At the r2SCAN level, Eu1 Hg1 Sn1 [#186] shows a percent change of axes for 1 percent of volume (a) of 0.21 and a percent change of axes for 1 percent of volume (c) of 0.58. According to r2SCAN, Ag1 F4 Na1 [#140] has a rms displacement along one axis at 298 K (Na) of 0.126 Å, a rms displacement along one axis at 298 K (Ag) of 0.098 Å and a rms displacement along one axis at 298 K (F) of 0.132 Å.